DFT results

the study of adsorption in HSE06+D4 (starting from r2SCAN's structures) predicts that the (102) surface plane of CuZn2GaTe4 in #121 (remark: at this coverage) has an adsorption energy ΔE_H calculated with HSE06+D4 of 0.67 eV.